Simulation summary

V3W3Cr (P-1) by DFT-r2SCAN -> mean Bader charge (V) 0.56 e, mean Bader charge (W) -0.56 e, mean Bader charge (Cr) 0.02 e
YBiO3 (R-3) by DFT-r2SCAN -> electron density of states mass 0.92 m_e, effective density of conduction states at 300 K 2.2e+19 per cm³, distance to the next conduction band 1.80 eV, hole mass 2.8 m_e, hole density of states mass 4.1 m_e, effective density of valence states at 300 K 2.1e+20 per cm³